DFT results

According to PBEsol, tetragonal Al7Ga in P4/mmm has a mean atomic volume of 16 Å^3/atom.

According to PBEsol, trigonal Cd2HgTe6Zn3 in P3m1 (P3m1 order with 40% unlike pairs) has a mean atomic volume of 31 Å^3/atom.

According to rev-vdW-DF2, tetragonal BiO3Ru in P4mm has a mean atomic volume of 13 Å^3/atom.

According to PET-OMat-S (machine-learned potential), monoclinic GeNi2Ru2Si3 in Pm has a bulk modulus K of 174 GPa.

At the PBEsol level, monoclinic InN5Sc3Y in Cm shows an electron band mass of 0.38 m_e.

At the r2SCAN level, monoclinic HfSi8TaTi2 in Pm shows a mean atomic volume of 15 Å^3/atom.

At the PBE level, monoclinic Al2AsGa2Sb3 in Cm shows a mean atomic volume of 28 Å^3/atom.

At the PET-OMAD-S (machine-learned potential) level, trigonal Ge2NbSn in P3m1 shows a softest optical mode frequency at q = 0 (negative if unstable) of 12.22 1/cm.

At the SCAN level, CsCl-type MnPd (remark: not the ground state) shows a net magnetization of 2.3 Bohr magnetons per atom.

At the LDA level, orthorhombic tungsten monophosphide (-0.5% uniaxial strain along [100]) shows a DOS near E_F (about ±0.2 eV) of 0.416 states/eV per atom.

According to MACE-MPA-0+D3(BJ) (machine-learned potential), tetragonal AlAs3Ga2 in P-4m2 (P-4m2 order with 44% unlike pairs) has a mean atomic volume of 23 Å^3/atom.

At the PBE level, SnSiO4 in I-4 shows a calculated band-gap energy of 3.2 eV.

At the LDA level, orthorhombic CoCuNb in Imma (+1.6% biaxial strain in the (001) plane, other dimensions held) shows a net magnetization of 0.0 Bohr magnetons per atom.

At the LDA level, Al3InN4 in I4/mmm (+1.2% uniaxial strain along [001]) shows an electron band mass of 0.34 m_e.

At the PBEsol level, orthorhombic O6Pb2SnTi in Pmm2 (at 4 GPa) shows a lattice parameter along the a axis of 3.970 Å, a b lattice parameter of 7.882 Å, a unit-cell edge length c of 4.075 Å, a mass per unit volume of 8.816 g/cm^3, a mean nearest-neighbor separation of 2.039 Å and a shortest bond length from Sn to its first coordination sphere of 1.985 Å.

At the PBE level, a 2D sheet of CoCuSeTe (on the lattice of FeCoSeTe) shows a calculated band-gap energy of 0.0 eV.